Simulation summary

Q: What does DFT-r2SCAN give for the recoil ejection of H2O from the surface of rearranged form of amorphous SiO2 with OH, then modified (added HF: 4.1 per nm²) (kick along the outward normal to the group H2O as a whole, which has no covalent bonds to the surface and whose H is outermost, 1.45 nm² cell at 0 K) (remark: a learned potential made the glass; on a coarse k-mesh that may miss the band edges)?
A: The computed pre-recoil slab bandgap is 6.57 eV.